Formula & Space group & System & Functional & Remark & Result \\
\hline
Rb3KIn4P4H4 & R3m, No. 160 & - & hybrid DFT (HSE06) & - & m_e* 0.16 m_e \\
Na2AuGaF6 & C2/m, No. 12 & - & HLE17 & doubtful & harmonic average of the effective mass of holes over crystal directions 7.901 m_e \\
SrZn2InGe & I4mm, No. 107 & - & r2SCAN+rVV10 & - & density of states N(E) averaged over approximately E_F ± 0.2 eV 0.210 states/eV per atom \\
ordered Hf0.5Zr0.5Fe2 & F-43m, No. 216 & [001] axis strained uniaxially by +1% & DFT (LDA) & - & net spin moment 0.7 Bohr magnetons per atom \\
Gd8Hf2CuSb5 & I422, No. 97 & - & PBE+U & - & net spin moment 3.9 Bohr magnetons per atom \\
Mg2Y2Rh4SnSi3 & P1, No. 1 & - & vdW-DF2 & - & computed electronic band gap 0.0 eV \\
BaAgGa3 & I4mm, No. 107 & - & DFT (r2SCAN) & - & average volume per atom 23 Å³/atom \\
ordered AlAs0.5Sb0.5 & Aem2, No. 39 & - & MACE-MPA-0 (machine-learned potential) & - & isotropic shear modulus μ (Hill approximation) 28.72 GPa; Hill-averaged Young's modulus 74.59 GPa; VRH Poisson's ratio 0.298; empirically estimated Vickers hardness 4.337 GPa; longitudinal wave velocity of the polycrystalline aggregate 5.026 km s⁻¹; polycrystalline transverse sound velocity 2.694 km s⁻¹ \\
URuGa & P-62m, No. 189 & [0001] axis strained uniaxially by +1.5% & PET-OMat-S (machine-learned potential) & - & average volume per atom 18 Å³/atom \\
La3YSc2O6 & C2/m, No. 12 & - & DFT (r2SCAN) & - & lattice parameter a 6.650 Å; b lattice parameter 11.51 Å; unit-cell edge length c 6.645 Å; calculated density 4.791 g cm⁻³; average nearest-neighbour interatomic distance 2.153 Å; lattice angle β of the conventional cell 109.5 deg \\
Cu2GaBSe4 & Ama2, No. 40 & - & DFT (r2SCAN) & - & calculated density 5.596 g cm⁻³; average nearest-neighbour interatomic distance 2.196 Å; lattice parameter a 7.683 Å; b lattice parameter 7.704 Å; unit-cell edge length c 10.50 Å; Ga-site bond length averaged over the 4 nearest neighbours 2.444 Å \\
WNi7 & Fm-3m & - & SevenNet-l3i5 (machine-learned potential) & without LO-TO splitting & highest Γ-point phonon frequency 294 cm⁻¹ \\